Calculated properties

cubic ordered Al0.25Ga0.75N in #221 by GGA-PBEsol => volume per atom 9.1 A^3/atom
VNbAs2Br2, two-dimensional (2D) nanosheet by optB86b-vdW => magnetic moment per atom 0.17 μ_B/atom
ZrTiO4 in I-4m2 by CHGNet 0.3.0 (machine-learned potential) => volume per atom 13.3 A^3/atom
orthorhombic CoNi3Si8 in #65, neutral vacancy on the Si sublattice (next to 2 Co, 2 Ni and 6 Si), 24-atom cell, from the pure elements by GGA-PBEsol => E_form 1.90 eV
HfSiO4 in P21/c, (001) surface, 7.5 Å film by GGA-PBE => surface energy σ 1.07 J/m²
zinc-blende AlAs by GGA-PBEsol => ε(0) 11.5; vs observed: static permittivity 10.1 (zincblende, 298 K)
In2GaAl2N5 in R3m, O substituting for N (next to 3 Ga and 1 In), 1 in 15 by DFT-LDA (remark: doubtful: it includes the strain energy of another functional's geometry) => substitution energy -1.16 eV
trigonal Co2IrAl3 in #164 by SCAN (remark: doubtful) => density of states N(E) averaged over approximately EF ± 0.4 eV 0.344 states/eV per atom